Computed values

Within LAK, the (010) surface of SnSiO4 (Cmmm) (6.4 Å film) is found to have a calculated energy band gap of 2.48 eV.